DFT results

[HSE06] Al4Mg2Ge5O18 (space group Cccm, No. 66): calculated smallest direct gap = 5.75 eV
[HSE06+D3] P2S3 (space group Pnma): calculated smallest direct gap = 1.32 eV, volumetric mass density = 2.77 g cm⁻³, E_compound − E_competing phases = 155 meV per atom
[HSE06+D3] InZnPS (space group R3m, No. 160): calculated smallest direct gap = 1.77 eV, volumetric mass density = 4.54 g cm⁻³, E_compound − E_competing phases = 68 meV per atom
[HSEsol] SbAs3Te6 (space group Cm): calculated smallest direct gap = 0.69 eV, volumetric mass density = 6.31 g cm⁻³, E_compound − E_competing phases = 13 meV per atom